{"compound": "lautite (CuAsS)", "space_group": "Pnma", "system": "(001) surface, 5.4 Å film", "method": "r²SCAN", "density of states within about 0.2 eV of the Fermi level [states/eV per atom]": 0.296}